Relaxed structures from a DFT study of Gd on In's site in InAl3As4 (P-43m)

They can include metastable forms and reference structures, such as a clean host or a free molecule. Learned potentials proposed many of the starting structures, and made any amorphous part.

A periodic cell (Al18As24GdIn5), relaxed in r2SCAN with forces of up to 0.13 eV/Å left:
48
Lattice="-5.7807 -5.7807 5.7807 -5.7807 5.7807 5.7807 -5.7807 0 -11.5614" pbc="T T T"
As -10.066 -1.511 -7.274
As -7.269 1.487 -7.304
Gd -11.565 -5.757 -5.774
Al -8.635 -2.858 -5.77
In -5.763 0.001 -5.803
Al -8.649 2.862 -5.793
As -7.253 -1.477 -4.274
As -10.055 1.503 -4.28
As -9.961 -4.183 -4.184
Al -11.55 -2.856 -2.866
Al -5.774 -2.887 -2.89
Al -14.429 -0.015 -2.906
Al -8.667 0.006 -2.895
Al -2.917 0.01 -2.926
Al -11.563 2.857 -2.863
Al -5.788 2.893 -2.898
As -7.268 -4.262 -1.483
As -10.051 -1.475 -1.486
As -4.263 -1.509 -1.514
As -13.068 1.484 -1.479
As -7.285 1.51 -1.513
As -10.045 4.268 -1.512
Al -8.669 -2.877 -0.002
In -11.56 -0.001 0.025
In -5.775 0.001 -0.035
Al -8.67 2.886 -0.003
As -10.072 -4.261 1.478
As -13.074 -1.507 1.504
As -7.285 -1.471 1.478
As -10.056 1.51 1.507
As -4.27 1.486 1.475
As -7.293 4.27 1.503
Al -5.789 -2.858 2.857
Al -14.42 0.01 2.919
Al -8.671 0.006 2.887
Al -2.914 -0.016 2.903
Al -5.779 2.86 2.859
As -7.373 -4.187 4.178
As -4.211 4.189 4.202
As -10.082 -1.481 4.264
As -7.285 1.502 4.274
Al -8.701 -2.86 5.763
In -11.573 -0.003 5.792
In -5.779 0.004 5.776
Al -8.694 2.858 5.785
As -7.273 -1.507 7.267
As -10.072 1.483 7.297
As -7.359 4.18 7.36

A periodic cell (Al18As24GdIn5, charge +2), relaxed in r2SCAN with forces of up to 0.13 eV/Å left:
48
Lattice="-5.7807 -5.7807 5.7807 -5.7807 5.7807 5.7807 -5.7807 0 -11.5614" pbc="T T T"
Al -8.645 -0.008 -8.632
As -10.037 -1.512 -7.252
As -7.248 1.487 -7.266
As -9.986 4.197 -7.305
Al -8.67 -2.935 -5.753
In -5.784 -0.078 -5.784
In -11.556 0.01 -5.768
Al -8.639 2.848 -5.754
As -10.107 -4.335 -4.316
As -13.047 -1.52 -4.275
As -7.292 -1.535 -4.261
As -10.043 1.476 -4.262
As -13.08 4.187 -4.19
Al -2.96 -0.058 -2.975
Al -11.537 -2.919 -2.897
Al -14.427 -0.004 -2.881
Al -8.66 -0.023 -2.889
Al -5.798 2.884 -2.876
Al -11.533 2.831 -2.837
As -7.316 -4.275 -1.534
As -10.06 -1.513 -1.517
As -4.254 -1.527 -1.493
As -13.058 1.464 -1.47
As -7.292 1.482 -1.494
As -10.033 4.245 -1.493
Gd -0.26 0.048 -0.249
Al -8.674 -2.892 -0.028
In -11.557 -0.045 0.02
In -5.758 -0.004 -0.026
Al -8.658 2.865 0.017
As -10.096 -4.245 1.465
As -13.079 -1.526 1.525
As -7.322 -1.471 1.481
As -10.065 1.496 1.5
As -4.251 1.462 1.51
As -7.262 4.259 1.514
Al -5.694 -2.806 2.81
Al -14.487 -0.017 2.873
Al -8.675 0.023 2.905
Al -11.559 2.869 2.89
Al -5.756 2.859 2.893
As -7.571 -3.954 3.964
As -10.106 -1.456 4.256
As -7.269 1.494 4.284
Al -8.765 -2.798 5.826
In -11.62 0.021 5.768
Al -8.659 2.857 5.8
As -10.062 1.462 7.282

A periodic cell (Al18As24GdIn5, charge +2, atomic moments summing to 1.2 μB), relaxed in r2SCAN with forces of up to 0.10 eV/Å left:
48
Lattice="-5.7807 -5.7807 5.7807 -5.7807 5.7807 5.7807 -5.7807 0 -11.5614" pbc="T T T"
As -10.056 -1.519 -7.284
As -7.275 1.46 -7.287
Al -8.623 -2.851 -5.789
In -5.761 -0.029 -5.781
Al -8.637 2.828 -5.748
As -7.276 -1.484 -4.253
As -10.073 1.492 -4.273
As -9.922 -4.147 -4.115
Al -8.689 0.002 -2.893
Al -2.942 -0.045 -2.932
Al -11.574 2.898 -2.903
Al -5.799 2.877 -2.884
Al -11.592 -2.858 -2.835
As -7.282 -4.256 -1.479
As -10.061 -1.479 -1.485
As -4.278 -1.525 -1.504
As -13.069 1.501 -1.506
As -7.304 1.497 -1.501
As -10.056 4.252 -1.504
Al -8.688 -2.887 0.002
In -11.569 0.007 0.017
In -5.794 -0.019 -0.037
Al -8.681 2.869 0.005
As -10.084 -4.265 1.493
As -13.072 -1.512 1.503
As -7.321 -1.481 1.499
As -10.068 1.507 1.51
As -4.284 1.454 1.494
As -7.294 4.265 1.499
Al -5.774 -2.846 2.848
Al -5.83 2.823 2.848
Al -14.414 -0.041 2.945
Al -8.696 0.002 2.905
Al -2.88 -0.032 2.876
Al -11.568 2.883 2.894
As -7.45 -4.147 4.135
As -4.137 4.098 4.123
As -10.099 -1.489 4.27
As -7.307 1.489 4.285
Al -8.747 -2.862 5.799
In -11.584 -0.003 5.79
In -5.775 0.013 5.762
Al -8.664 2.898 5.789
As -7.249 4.296 7.242
As -7.273 -1.526 7.257
As -10.068 1.505 7.282
Al -8.632 0.02 8.624
Gd -11.413 0.129 11.406

A periodic cell (Al18As24GdIn5, charge -2), relaxed in r2SCAN with forces of up to 0.11 eV/Å left:
48
Lattice="-5.7807 -5.7807 5.7807 -5.7807 5.7807 5.7807 -5.7807 0 -11.5614" pbc="T T T"
As -7.381 -1.614 -9.912
As -7.289 1.462 -7.298
Al -8.67 -2.946 -5.778
In -5.776 -0.006 -5.795
Al -8.635 2.838 -5.779
As -10.018 -4.326 -4.262
As -7.288 -1.522 -4.298
As -10.062 1.479 -4.293
Al -11.557 -2.952 -2.914
Al -14.434 -0.015 -2.905
Al -8.667 0.003 -2.908
Al -2.874 -0.031 -2.881
Al -11.539 2.826 -2.855
Al -5.783 2.877 -2.912
As -7.285 -4.269 -1.487
As -15.729 -1.55 -1.531
As -10.062 -1.527 -1.536
As -4.281 -1.518 -1.523
As -13.056 1.461 -1.488
As -7.289 1.499 -1.529
As -10.041 4.255 -1.509
Gd -0.199 -0.028 -0.1
Al -8.694 -2.893 -0.011
In -11.544 -0.026 -0.002
In -5.769 0.002 -0.036
Al -8.672 2.863 -0.016
As -7.304 -1.459 1.45
As -10.066 -4.294 1.491
As -13.057 -1.522 1.501
As -10.059 1.492 1.5
As -4.29 1.515 1.495
As -7.306 4.265 1.5
Al -5.787 -2.816 2.833
Al -14.419 0.006 2.908
Al -8.659 -0.009 2.9
Al -2.943 -0.017 2.9
Al -11.579 2.87 2.872
Al -5.781 2.949 2.921
As -7.427 -4.081 4.129
As -10.106 -1.467 4.258
As -4.295 -1.521 4.292
As -7.292 1.527 4.282
Al -8.723 -2.817 5.772
In -11.594 -0.011 5.791
In -5.814 -0.02 5.756
Al -8.685 2.906 5.793
As -7.284 -1.517 7.275
As -10.079 1.486 7.29

A periodic cell (Al18As24GdIn5, charge -1, atomic moments summing to 0.2 μB), relaxed in r2SCAN with forces of up to 0.11 eV/Å left:
48
Lattice="-5.7807 -5.7807 5.7807 -5.7807 5.7807 5.7807 -5.7807 0 -11.5614" pbc="T T T"
As -9.982 4.201 -7.358
As -7.273 1.484 -7.303
Al -8.659 -2.887 -5.779
In -5.763 0.001 -5.798
Al -8.65 2.856 -5.794
As -7.266 -1.482 -4.286
As -10.052 1.508 -4.275
As -9.955 -4.206 -4.178
Al -11.556 -2.885 -2.887
Al -5.777 -2.869 -2.896
Al -14.433 -0.001 -2.9
Al -8.662 0.004 -2.894
Al -2.928 0.004 -2.936
Al -11.567 2.848 -2.863
As -7.26 -4.253 -1.48
As -10.055 -1.48 -1.5
As -4.264 -1.505 -1.512
As -13.068 1.478 -1.477
As -7.281 1.518 -1.517
As -10.046 4.269 -1.514
Al -8.665 -2.854 -0.005
In -11.549 -0.004 0.021
In -5.78 0.002 -0.033
Gd -0.02 0.017 0.013
Al -8.669 2.897 -0.005
As -10.071 -4.251 1.471
As -13.07 -1.504 1.504
As -7.276 -1.473 1.487
As -10.054 1.515 1.506
As -4.271 1.489 1.478
As -7.294 4.275 1.503
Al -11.562 -2.869 2.881
Al -5.784 -2.879 2.879
Al -14.404 0.006 2.932
Al -8.671 0.002 2.883
Al -2.912 0.002 2.897
Al -5.774 2.867 2.866
As -7.383 -4.198 4.172
As -10.069 -1.483 4.269
As -4.291 -1.509 4.29
As -7.291 1.513 4.272
Al -8.681 -2.875 5.769
In -11.57 -0.008 5.785
In -5.78 0.02 5.773
Al -8.697 2.855 5.792
As -7.267 -1.504 7.263
As -10.074 1.478 7.301
As -7.372 4.177 7.373

A periodic cell (Al18As24GdIn5, charge +1, atomic moments summing to 0.6 μB), relaxed in r2SCAN with forces of up to 0.12 eV/Å left:
48
Lattice="-5.7807 -5.7807 5.7807 -5.7807 5.7807 5.7807 -5.7807 0 -11.5614" pbc="T T T"
As -7.316 1.484 -7.298
Al -8.596 -2.853 -5.816
In -5.776 0.005 -5.821
Al -8.695 2.883 -5.795
Gd -11.53 -5.509 -5.715
As -7.251 -1.485 -4.269
As -10.063 1.49 -4.291
As -9.818 -4.095 -4.037
Al -2.941 -0.04 -2.96
Al -8.675 0.004 -2.913
Al -11.563 2.871 -2.905
Al -5.785 2.873 -2.906
Al -11.601 -2.847 -2.829
As -7.245 -4.268 -1.463
As -10.045 -1.479 -1.492
As -4.271 -1.52 -1.512
As -13.059 1.474 -1.518
As -7.288 1.495 -1.518
As -10.061 4.248 -1.504
Al -8.669 -2.889 -0.002
In -11.565 0.003 0.025
In -5.772 0.002 -0.034
Al -8.669 2.865 -0.008
As -10.083 -4.276 1.463
As -13.07 -1.524 1.492
As -7.288 -1.482 1.482
As -10.049 1.495 1.505
As -4.288 1.488 1.505
As -7.291 4.252 1.49
Al -5.776 -2.879 2.835
Al -8.667 -0.007 2.896
Al -2.914 -0.04 2.882
Al -11.55 2.876 2.891
Al -5.792 2.879 2.892
Al -14.373 -0.061 2.971
As -7.424 -4.2 4.118
As -10.082 -1.499 4.256
As -4.295 -1.534 4.282
As -7.287 1.489 4.273
As -4.295 4.271 4.276
Al -8.725 -2.887 5.767
In -11.554 -0.02 5.804
In -5.787 -0.007 5.774
Al -8.662 2.876 5.773
As -7.288 -1.534 7.257
As -10.041 1.489 7.281
As -7.292 4.252 7.285
Al -8.671 -0.038 8.662

A periodic cell (Al36As48GdIn11), relaxed in r2SCAN:
96
Lattice="5.7807 11.5614 5.7807 5.7807 5.7807 -11.5614 -5.7807 11.5614 -5.7807" pbc="T T T"
Gd 0.004 17.328 -17.335
As 1.502 15.837 -13.065
As 4.268 24.638 -13.072
In 0.003 11.57 -11.561
Al -2.893 14.447 -11.554
Al 2.889 14.448 -11.559
In -0.001 17.349 -11.562
Al 2.891 20.232 -11.554
As 4.279 10.052 -10.06
As 1.512 13.064 -10.051
As -1.501 15.834 -10.06
As 4.281 15.831 -10.061
As 4.279 21.62 -10.057
As 1.51 18.845 -10.05
Al 0.005 8.666 -8.672
Al 2.891 11.55 -8.67
Al 0.002 14.444 -8.674
Al 5.781 14.446 -8.669
Al 2.893 17.327 -8.674
Al -0.001 20.227 -8.671
Al 5.78 20.229 -8.673
Al 2.887 23.109 -8.666
Al 5.792 8.695 -8.644
Al 5.77 25.985 -8.641
As 4.267 7.288 -7.296
As 1.502 10.053 -7.281
As 7.283 10.077 -7.258
As -1.517 13.069 -7.293
As 4.265 13.068 -7.292
As 1.506 15.826 -7.291
As 7.284 15.835 -7.282
As 4.268 18.847 -7.297
As 1.499 21.612 -7.28
As 7.271 21.629 -7.288
As 4.259 24.613 -7.27
In -0.002 5.79 -5.776
Al 2.886 8.662 -5.777
In -0.002 11.568 -5.782
In 5.759 11.567 -5.767
Al 2.889 14.447 -5.779
Al 8.639 14.422 -5.767
Al -2.865 14.476 -5.768
In 0.013 17.349 -5.801
In 5.779 17.348 -5.783
Al 2.895 20.23 -5.784
Al 8.651 20.251 -5.788
As 1.508 7.283 -4.267
As 4.269 10.046 -4.275
As -1.504 10.057 -4.278
As 7.266 13.048 -4.258
As 1.51 13.064 -4.269
As 4.28 15.833 -4.282
As -1.478 15.858 -4.278
As 1.52 18.83 -4.293
As 7.294 18.844 -4.272
As 4.3 21.611 -4.296
As -4.198 13.147 -4.196
As 9.974 15.753 -4.194
Al 2.89 5.769 -2.889
Al 0 8.668 -2.89
Al 2.885 11.546 -2.887
Al -2.867 11.566 -2.865
Al 5.775 14.449 -2.884
Al 0.006 14.452 -2.889
Al -2.888 17.335 -2.887
Al 2.893 17.328 -2.892
Al 8.642 17.322 -2.861
Al 0.01 20.204 -2.92
Al 2.916 23.104 -2.917
As 1.583 21.535 -1.584
As 1.502 4.27 -1.501
As -1.515 7.288 -1.513
As 4.267 7.287 -1.515
As 1.5 10.049 -1.499
As -1.496 13.076 -1.494
As 4.262 13.066 -1.511
As 1.504 15.839 -1.5
As 7.263 15.83 -1.479
As 4.289 18.833 -1.52
In -0.002 5.785 -0.002
Al 2.891 8.665 0.002
In -0.001 11.561 0
In 5.777 11.567 -0.002
Al 2.887 14.448 0.001
In -0.001 17.351 0
Al 2.918 20.205 -0.009
As 1.509 7.282 1.51
As 4.277 10.055 1.503
As 1.494 13.067 1.496
As 7.287 13.063 1.514
As 4.272 15.849 1.491
As 1.509 18.855 1.51
Al 2.87 11.563 2.871
Al 5.772 14.47 2.871
Al 2.887 17.335 2.889
As 4.203 13.137 4.204

A periodic cell (Al18As24GdIn5, charge +1, net moment 1 μB), relaxed in HSE06 with forces of up to 0.18 eV/Å left:
48
Lattice="-5.7807 -5.7807 5.7807 -5.7807 5.7807 5.7807 -5.7807 0 -11.5614" pbc="T T T"
As -7.319 1.471 -7.294
Al -8.597 -2.852 -5.836
In -5.777 -0.004 -5.815
Al -8.696 2.884 -5.8
Gd -11.494 -5.51 -5.685
As -7.265 -1.498 -4.268
As -10.063 1.498 -4.291
As -9.791 -4.057 -4.007
Al -2.938 -0.032 -2.957
Al -8.676 0.008 -2.915
Al -11.568 2.873 -2.908
Al -5.785 2.877 -2.902
Al -11.624 -2.845 -2.83
As -7.256 -4.259 -1.475
As -10.045 -1.489 -1.507
As -4.267 -1.52 -1.513
As -13.053 1.465 -1.523
As -7.292 1.5 -1.521
As -10.065 4.243 -1.504
Al -8.672 -2.885 0.001
In -11.561 -0.006 0.024
In -5.774 0 -0.037
Al -8.668 2.869 -0.004
As -10.084 -4.274 1.467
As -13.072 -1.53 1.489
As -7.286 -1.483 1.483
As -10.047 1.494 1.505
As -4.285 1.483 1.496
As -7.289 4.253 1.495
Al -5.782 -2.883 2.84
Al -8.665 -0.005 2.897
Al -2.913 -0.042 2.874
Al -11.546 2.879 2.888
Al -5.786 2.875 2.885
Al -14.373 -0.068 2.971
As -7.407 -4.216 4.136
As -10.079 -1.498 4.259
As -4.302 -1.524 4.278
As -7.287 1.498 4.272
As -4.302 4.269 4.277
Al -8.719 -2.89 5.762
In -11.56 -0.018 5.799
In -5.788 0 5.772
Al -8.669 2.872 5.778
As -7.293 -1.523 7.25
As -10.05 1.482 7.285
As -7.291 4.252 7.277
Al -8.677 -0.042 8.664

A periodic cell (Al18As24GdIn5), relaxed in HSE06:
48
Lattice="-5.7807 -5.7807 5.7807 -5.7807 5.7807 5.7807 -5.7807 0 -11.5614" pbc="T T T"
As -10.068 -1.508 -7.271
As -7.27 1.484 -7.304
Gd -11.564 -5.755 -5.774
Al -8.638 -2.862 -5.772
In -5.76 -0.001 -5.805
Al -8.65 2.861 -5.795
As -7.256 -1.478 -4.278
As -10.053 1.506 -4.278
As -9.968 -4.187 -4.191
Al -11.552 -2.86 -2.868
Al -5.777 -2.884 -2.889
Al -14.429 -0.015 -2.906
Al -8.667 0.006 -2.896
Al -2.914 0.012 -2.923
Al -11.566 2.858 -2.866
As -7.271 -4.262 -1.485
As -10.055 -1.475 -1.488
As -4.258 -1.513 -1.514
As -13.067 1.481 -1.479
As -7.286 1.516 -1.519
As -10.044 4.265 -1.517
Al -8.669 -2.874 -0.003
In -11.559 -0.001 0.031
In -5.775 0.001 -0.041
Al -8.671 2.887 -0.003
As -10.067 -4.262 1.478
As -13.079 -1.511 1.507
As -7.281 -1.473 1.479
As -10.053 1.515 1.513
As -4.272 1.483 1.475
As -7.295 4.268 1.507
Al -11.564 -2.885 2.881
Al -5.788 -2.86 2.861
Al -14.424 0.013 2.915
Al -8.67 0.005 2.888
Al -2.913 -0.017 2.901
Al -5.775 2.862 2.859
As -7.368 -4.19 4.185
As -4.212 4.194 4.205
As -10.08 -1.482 4.269
As -7.285 1.506 4.27
Al -8.699 -2.862 5.765
In -11.575 -0.004 5.793
In -5.78 0.008 5.777
Al -8.691 2.857 5.789
As -7.272 -1.507 7.267
As -10.073 1.482 7.298
As -7.354 4.187 7.356

A periodic cell (Al18As24GdIn5, charge -1, net moment 1 μB), relaxed in HSE06:
48
Lattice="-5.7807 -5.7807 5.7807 -5.7807 5.7807 5.7807 -5.7807 0 -11.5614" pbc="T T T"
As -10.067 -1.499 -7.271
As -7.269 1.482 -7.301
Al -8.669 -2.894 -5.78
In -5.758 -0.002 -5.797
Al -8.657 2.852 -5.799
As -7.275 -1.485 -4.295
As -10.048 1.504 -4.27
As -9.957 -4.214 -4.178
As -13.149 4.188 -4.19
Al -11.561 -2.889 -2.897
Al -5.782 -2.862 -2.897
Al -14.436 0.009 -2.898
Al -8.66 0 -2.889
Al -2.931 0.003 -2.937
Al -11.571 2.847 -2.871
As -15.761 -1.574 -1.579
As -7.265 -4.245 -1.482
As -10.066 -1.483 -1.505
As -4.258 -1.514 -1.511
As -13.063 1.477 -1.474
As -7.283 1.528 -1.522
As -10.05 4.266 -1.523
Al -8.667 -2.844 -0.005
In -11.546 -0.003 0.032
In -5.782 0 -0.042
Al -8.67 2.904 -0.006
As -10.067 -4.245 1.472
As -13.077 -1.512 1.501
As -7.265 -1.48 1.492
As -10.049 1.526 1.514
As -4.277 1.489 1.472
As -7.292 4.267 1.512
Al -11.557 -2.862 2.882
Al -5.778 -2.885 2.89
Al -14.402 0.005 2.932
Al -8.673 -0.004 2.88
Al -2.911 0.011 2.894
Al -5.769 2.862 2.873
As -7.382 -4.207 4.172
As -10.064 -1.486 4.279
As -7.298 1.51 4.265
Gd -5.796 -5.76 5.791
Al -8.671 -2.882 5.772
In -11.577 -0.009 5.784
In -5.781 0.024 5.773
Al -8.689 2.853 5.797
As -7.271 -1.496 7.265
As -10.079 1.479 7.297

A periodic cell (Al18As24GdIn5, charge +2), relaxed in HSE06:
48
Lattice="-5.7807 -5.7807 5.7807 -5.7807 5.7807 5.7807 -5.7807 0 -11.5614" pbc="T T T"
Al -8.645 -0.014 -8.637
As -7.24 1.484 -7.274
As -9.986 4.197 -7.297
As -10.036 -1.514 -7.246
In -5.771 -0.072 -5.784
In -11.553 0.011 -5.765
Al -8.634 2.844 -5.757
Al -8.673 -2.937 -5.742
As -10.114 -4.348 -4.322
As -13.044 -1.527 -4.273
As -7.286 -1.527 -4.267
As -10.045 1.485 -4.262
As -13.068 4.197 -4.2
Al -2.95 -0.073 -2.967
Al -11.525 -2.921 -2.899
Al -14.429 -0.009 -2.879
Al -8.667 -0.023 -2.896
Al -5.804 2.88 -2.876
Al -11.54 2.831 -2.837
As -7.308 -4.281 -1.528
As -10.064 -1.506 -1.509
As -4.26 -1.535 -1.495
As -13.067 1.465 -1.467
As -7.297 1.477 -1.498
As -10.033 4.247 -1.503
Gd -0.262 0.069 -0.262
Al -8.668 -2.891 -0.029
In -11.562 -0.041 0.028
In -5.762 -0.011 -0.028
Al -8.665 2.862 0.009
As -10.08 -4.24 1.478
As -13.085 -1.525 1.529
As -7.325 -1.475 1.489
As -10.066 1.498 1.502
As -4.262 1.457 1.517
As -7.265 4.246 1.506
Al -5.686 -2.808 2.807
Al -14.486 -0.008 2.874
Al -8.674 0.027 2.907
Al -11.565 2.868 2.888
Al -5.759 2.866 2.897
As -7.589 -3.935 3.949
As -10.105 -1.461 4.25
As -7.268 1.499 4.287
Al -8.774 -2.8 5.834
In -11.613 0.013 5.772
Al -8.655 2.866 5.801
As -10.053 1.459 7.276

A periodic cell (Al18As24GdIn5, charge -2), relaxed in HSE06:
48
Lattice="-5.7807 -5.7807 5.7807 -5.7807 5.7807 5.7807 -5.7807 0 -11.5614" pbc="T T T"
As -7.369 -1.611 -9.909
As -10.065 -1.521 -7.264
As -7.294 1.453 -7.306
Al -8.672 -2.954 -5.773
In -5.77 0.004 -5.793
Al -8.636 2.827 -5.778
As -10.026 -4.331 -4.262
As -13.059 -1.516 -4.281
As -7.293 -1.511 -4.304
As -10.069 1.471 -4.297
Al -11.557 -2.956 -2.911
Al -8.666 0.013 -2.904
Al -2.874 -0.034 -2.878
Al -11.54 2.819 -2.853
Al -5.789 2.88 -2.921
As -7.279 -4.264 -1.479
As -15.722 -1.555 -1.527
As -10.07 -1.515 -1.538
As -4.28 -1.531 -1.532
As -13.063 1.455 -1.493
As -7.281 1.504 -1.524
As -10.046 4.265 -1.516
Gd -0.184 -0.032 -0.096
Al -8.703 -2.888 -0.015
In -11.541 -0.013 0.006
In -5.763 -0.01 -0.036
Al -8.681 2.866 -0.022
As -10.057 -4.293 1.5
As -13.067 -1.515 1.496
As -7.304 -1.472 1.452
As -10.047 1.493 1.512
As -4.297 1.522 1.486
As -7.313 4.252 1.503
Al -5.784 -2.814 2.843
Al -14.417 0.017 2.91
Al -8.655 -0.019 2.906
Al -2.95 -0.015 2.886
Al -11.586 2.873 2.863
Al -5.777 2.951 2.921
As -7.42 -4.089 4.134
As -10.109 -1.477 4.258
As -7.298 1.538 4.274
In -5.82 -0.019 5.746
Al -8.714 -2.816 5.772
In -11.592 -0.019 5.798
Al -8.68 2.915 5.796
As -10.081 1.495 7.287
Al -8.664 -0.015 8.651

A periodic cell (Al18As24GdIn5, charge +1, net moment 1 μB), relaxed in DD-RSH-CAM with forces of up to 0.15 eV/Å left:
48
Lattice="-5.7807 -5.7807 5.7807 -5.7807 5.7807 5.7807 -5.7807 0 -11.5614" pbc="T T T"
As -7.32 1.472 -7.294
Al -8.598 -2.853 -5.837
In -5.778 -0.003 -5.815
Al -8.697 2.884 -5.8
Gd -11.495 -5.497 -5.683
As -7.266 -1.499 -4.268
As -10.062 1.499 -4.29
As -9.786 -4.056 -4.003
Al -2.94 -0.036 -2.959
Al -8.677 0.007 -2.915
Al -11.567 2.873 -2.909
Al -5.785 2.876 -2.903
Al -11.624 -2.847 -2.831
As -7.257 -4.259 -1.475
As -10.045 -1.491 -1.509
As -4.267 -1.522 -1.513
As -13.053 1.465 -1.524
As -7.293 1.5 -1.522
As -10.065 4.241 -1.504
Al -8.672 -2.885 0
In -11.561 -0.006 0.024
In -5.774 0 -0.036
Al -8.668 2.868 -0.005
As -10.083 -4.272 1.467
As -13.072 -1.532 1.489
As -7.287 -1.485 1.485
As -10.046 1.495 1.507
As -4.284 1.483 1.498
As -7.29 4.252 1.495
Al -5.779 -2.883 2.839
Al -8.665 -0.006 2.898
Al -2.912 -0.043 2.873
Al -11.547 2.879 2.888
Al -5.786 2.876 2.886
Al -14.373 -0.071 2.972
As -7.412 -4.214 4.129
As -10.077 -1.5 4.258
As -4.3 -1.524 4.278
As -7.288 1.499 4.271
As -4.307 4.272 4.281
Al -8.719 -2.891 5.763
In -11.56 -0.019 5.798
In -5.787 0.001 5.773
Al -8.669 2.872 5.777
As -7.293 -1.523 7.251
As -10.047 1.482 7.285
As -7.287 4.253 7.273
Al -8.678 -0.043 8.666

A periodic cell (Al18As24GdIn5), relaxed in DD-RSH-CAM:
48
Lattice="-5.7807 -5.7807 5.7807 -5.7807 5.7807 5.7807 -5.7807 0 -11.5614" pbc="T T T"
As -10.066 -1.511 -7.274
As -7.269 1.487 -7.304
Gd -11.565 -5.757 -5.774
Al -8.635 -2.858 -5.77
In -5.763 0.001 -5.803
Al -8.649 2.862 -5.793
As -7.253 -1.477 -4.274
As -10.055 1.503 -4.28
As -9.961 -4.183 -4.184
Al -11.55 -2.856 -2.866
Al -5.774 -2.887 -2.89
Al -14.429 -0.015 -2.906
Al -8.667 0.006 -2.895
Al -2.917 0.01 -2.926
Al -11.563 2.857 -2.863
Al -5.788 2.893 -2.898
As -7.268 -4.262 -1.483
As -10.051 -1.475 -1.486
As -4.263 -1.509 -1.514
As -13.068 1.484 -1.479
As -7.285 1.51 -1.513
As -10.045 4.268 -1.512
Al -8.669 -2.877 -0.002
In -11.56 -0.001 0.025
In -5.775 0.001 -0.035
Al -8.67 2.886 -0.003
As -10.072 -4.261 1.478
As -13.074 -1.507 1.504
As -7.285 -1.471 1.478
As -10.056 1.51 1.507
As -4.27 1.486 1.475
As -7.293 4.27 1.503
Al -5.789 -2.858 2.857
Al -14.42 0.01 2.919
Al -8.671 0.006 2.887
Al -2.914 -0.016 2.903
Al -5.779 2.86 2.859
As -7.373 -4.187 4.178
As -4.211 4.189 4.202
As -10.082 -1.481 4.264
As -7.285 1.502 4.274
Al -8.701 -2.86 5.763
In -11.573 -0.003 5.792
In -5.779 0.004 5.776
Al -8.694 2.858 5.785
As -7.273 -1.507 7.267
As -10.072 1.483 7.297
As -7.359 4.18 7.36

A periodic cell (Al18As24GdIn5, charge -1, net moment 1 μB), relaxed in DD-RSH-CAM:
48
Lattice="-5.7807 -5.7807 5.7807 -5.7807 5.7807 5.7807 -5.7807 0 -11.5614" pbc="T T T"
As -10.066 -1.501 -7.271
As -7.27 1.483 -7.302
Al -8.667 -2.893 -5.781
In -5.757 -0.002 -5.797
Al -8.657 2.853 -5.798
As -7.275 -1.485 -4.294
As -10.047 1.504 -4.269
As -9.956 -4.213 -4.177
As -13.149 4.186 -4.19
Al -11.561 -2.888 -2.895
Al -5.781 -2.861 -2.897
Al -14.435 0.007 -2.899
Al -8.659 0 -2.889
Al -2.931 0.002 -2.938
Al -11.57 2.846 -2.87
As -7.266 -4.244 -1.482
As -10.065 -1.484 -1.506
As -4.256 -1.516 -1.511
As -13.064 1.477 -1.475
As -7.283 1.529 -1.523
As -10.049 4.265 -1.524
Al -8.667 -2.844 -0.005
In -11.546 -0.004 0.033
In -5.782 0 -0.043
Al -8.67 2.904 -0.006
As -10.066 -4.244 1.472
As -13.079 -1.512 1.502
As -7.266 -1.479 1.492
As -10.049 1.527 1.514
As -4.276 1.489 1.473
As -7.293 4.266 1.513
Al -11.557 -2.862 2.882
Al -5.778 -2.884 2.889
Al -14.402 0.004 2.932
Al -8.673 -0.004 2.88
Al -2.912 0.01 2.895
Al -5.77 2.863 2.873
As -7.382 -4.206 4.171
As -10.063 -1.487 4.278
As -7.298 1.511 4.265
Gd -5.797 -5.759 5.793
Al -8.672 -2.882 5.772
In -11.578 -0.009 5.784
In -5.781 0.024 5.773
Al -8.689 2.852 5.796
As -7.271 -1.497 7.265
As -10.078 1.479 7.298
As -9.982 -1.573 9.983

A periodic cell (Al18As24GdIn5, charge +2), relaxed in DD-RSH-CAM:
48
Lattice="-5.7807 -5.7807 5.7807 -5.7807 5.7807 5.7807 -5.7807 0 -11.5614" pbc="T T T"
Al -8.643 -0.012 -8.637
As -7.24 1.486 -7.274
As -9.988 4.199 -7.293
As -10.032 -1.514 -7.247
In -5.769 -0.072 -5.782
In -11.553 0.011 -5.765
Al -8.633 2.845 -5.756
Al -8.674 -2.939 -5.741
As -10.118 -4.352 -4.326
As -13.045 -1.527 -4.27
As -7.288 -1.528 -4.266
As -10.044 1.486 -4.262
As -13.066 4.195 -4.198
Al -2.948 -0.075 -2.966
Al -11.524 -2.922 -2.9
Al -14.429 -0.009 -2.878
Al -8.667 -0.023 -2.896
Al -5.802 2.88 -2.875
Al -11.537 2.829 -2.835
As -7.31 -4.28 -1.53
As -10.063 -1.507 -1.511
As -4.259 -1.536 -1.495
As -13.067 1.465 -1.466
As -7.299 1.477 -1.499
As -10.031 4.247 -1.503
Gd -0.276 0.074 -0.27
Al -8.668 -2.891 -0.029
In -11.561 -0.041 0.029
In -5.763 -0.012 -0.026
Al -8.665 2.862 0.009
As -10.077 -4.239 1.481
As -13.086 -1.526 1.531
As -7.327 -1.477 1.491
As -10.065 1.499 1.502
As -4.262 1.458 1.518
As -7.264 4.245 1.506
Al -5.683 -2.808 2.806
Al -14.487 -0.008 2.873
Al -8.675 0.027 2.907
Al -11.564 2.869 2.888
Al -5.759 2.867 2.899
As -7.595 -3.926 3.94
As -10.102 -1.463 4.249
As -7.269 1.499 4.287
Al -8.773 -2.801 5.835
In -11.613 0.013 5.771
Al -8.654 2.866 5.8
As -10.051 1.458 7.275
